Simulation summary

GaP in No. 216, vacancy Frank partial, 1/3⟨111⟩ partial dislocation, line along ⟨110⟩, fault in the (111) plane, core configuration of lowest energy found, periodic dipoles with 17 Å between cores; r²SCAN (remark: not checked against measurements; a split core, whose energy depends on the cell); dislocation core energy per unit length (core radius r_c = b), average of the Ga and P cores 0.780 eV/Å; average line energy of the Ga- and P-terminated dislocation cores, sum of core, elastic strain and fault terms 1.035 eV/Å